DFT results

According to r2SCAN, monoclinic Pd₃Bi₂As₂ (P2₁/c) has a formation energy of -0.2 eV/atom.
At the r²SCAN+rVV10 level, K2SbAs (Amm2) shows an electronic density of states N(EF) with SO coupling of 0.23 per eV per atom.
According to r2SCAN, monoclinic NaZnUN₃ (P2₁/m) has a conduction-band density-of-states effective mass of 8.1 m0, an effective DOS Nc (T = 300 K) of 5.8e+20 cm⁻³, an energy of the next conduction band above the lowest one of 0.18 eV, an effective mass (holes) of 1.4 m0, a valence-band density-of-states effective mass of 2.6 m0 and an effective valence band density of states (300 K) of 1.1e+20 cm⁻³.
At the r2SCAN level, Bi2PtO4 (P4/ncc) shows a plasma frequency ωp of 1.57 eV, a √⟨v_F²⟩ of 2.97 ×10⁵ m/s, a ρ0 × λ of 63.0 ×10⁻¹⁶ Ω m², a lowest Drude plasma frequency of 1.01 eV, a maximum plasma frequency of 2.31 eV and a ρ × λ (best axis) of 30.7 ×10⁻¹⁶ Ω m².
At the r2SCAN level, rhombohedral BiAlO₃ shows a Bi 6s electron count per atom (filled states) of 1.8, an occupied Bi 6s band center relative to the valence band maximum of -8.04 eV, a Bi 6p electron count per atom (filled states) of 1.3, an occupied Bi 6p band center relative to the valence band maximum of -3.52 eV, an Al 3p electron count per atom (filled states) of 0.7 and an occupied Al 3p band center relative to the valence band maximum of -4.45 eV.
At the r2SCAN level, orthorhombic NpCoGe₂ (Cmcm) shows a formation energy of -0.5 eV/atom.
According to r2SCAN, orthorhombic GaNb₂S₄ (Imm2) has an average partial charge on gallium by Bader partitioning of 0.69 e, an average partial charge on niobium by Bader partitioning of 1.63 e and an average partial charge on sulfur by Bader partitioning of -0.99 e.
At the HSE06 level, monoclinic AgScS₂ (C2/m) shows a calculated smallest valence-to-conduction band separation at the same k-point of 2.41 eV and a calculated E_gap with SO coupling of 2.01 eV.
At the r2SCAN level, orthorhombic TlTiO(PO₄) (Pnna) shows a P 3p electron count per atom (filled states) of 1.0, an occupied P 3p band center relative to the valence band maximum of -5.68 eV, an O 2p electron count per atom (filled states) of 4.9 and an occupied O 2p band center relative to the valence band maximum of -3.15 eV.
At the r2SCAN level, tetragonal YAsSe (P4/nmm) shows a real part of the relative permittivity at 633 nm of -0.79 and an imaginary part of the dielectric function at 633 nm of 4.5.
At the r2SCAN level, monoclinic NpPuO₆Br₂ (C2/m) shows a calculated E_gap with SO coupling of 0.00 eV.
At the r2SCAN level, La2YCo9 (R-3m) shows a d(log moment)/d(log volume) of 0.86 and an incompressibility K of 109 GPa.
At the r2SCAN level, PrOs4B4 (P42/n) shows a bulk modulus of 270 GPa.
According to r2SCAN, hexagonal NdCdTl (P6₃/mmc) has a Nd 5d electron count per atom (filled states) of 2.3, a mean energy of the filled neodymium 5d states measured from the Fermi level of -1.81 eV, a Cd 4d electron count per atom (filled states) of 9.9, a mean energy of the filled cadmium 4d states measured from the Fermi level of -9.19 eV, a Tl 6s electron count per atom (filled states) of 1.4 and a mean energy of the filled thallium 6s states measured from the Fermi level of -6.97 eV.
At the r2SCAN level, SrFe2Sn2 (Pmmn) shows a formation energy of -0.1 eV/atom.
According to r2SCAN, CaAl2O4 (P21/c) has a splitting of the top two valence bands of 0.00 eV.
At the r2SCAN level, hexagonal TiTaGaC (P6₃mc) shows a plasma frequency ωp of 3.71 eV, a √⟨v_F²⟩ of 5.17 ×10⁵ m/s, a ρ0 × λ of 19.7 ×10⁻¹⁶ Ω m², a lowest Drude plasma frequency of 3.63 eV, a maximum plasma frequency of 3.86 eV and a ρ × λ (best axis) of 16.8 ×10⁻¹⁶ Ω m².
At the r2SCAN level, monoclinic AgHfO(AsO₄) (C2/c) shows an average partial charge on silver by Bader partitioning of 0.72 e, an average partial charge on hafnium by Bader partitioning of 2.78 e, an average partial charge on arsenic by Bader partitioning of 2.88 e and an average partial charge on oxygen by Bader partitioning of -1.28 e.
At the r²SCAN+rVV10 level, C7H6Cl4N2O2 (Cc) shows an effective mass of electrons of 5.10 m0.
According to r2SCAN, Y6SnS4 (Cmcm) has a real part of the relative permittivity at 633 nm of -4.1 and an imaginary part of the dielectric function at 633 nm of 7.1.
According to r²SCAN+rVV10 shifted to the HSE06 gap, orthorhombic ZrCl₄ (Pca2₁) has a long-wavelength index of refraction of 1.91, a high-frequency relative permittivity of 3.63, an optical constant n at 589 nm of 1.96, a zero-frequency electronic birefringence Δn(0) of 0.032, a 589 nm birefringence of 0.037 and a Vd of 24.
According to r2SCAN, orthorhombic KNaY₂F₈ (Pmmm) has an effective mass of electrons of 0.71 m0.
According to r²SCAN+U, orthorhombic CaNi₂O₄ (Pbcm) has a net spin moment of 0.3 μ_B/atom.
According to r²SCAN+rVV10, tetragonal PmTeCl (P4/nmm) (remark: 4f levels left out) has a calculated smallest valence-to-conduction band separation at the same k-point of 0.72 eV, a calculated E_gap with SO coupling of 0.42 eV and a calculated minimum direct band gap with spin-orbit coupling of 0.42 eV.